Computed values

We ran BEEF-vdW on RbRhS₂ (space group No. 160) (in the CsRhS₂ lattice) and found that its elastic constant C33 is 73.17 GPa, its elastic constant C44 is 18.44 GPa, its ν (Hill average) is 0.246, its v_L (polycrystal) is 4.236 km s⁻¹, its polycrystalline transverse sound velocity is 2.457 km s⁻¹ and its Debye temperature from elastic constants is 284.2 K.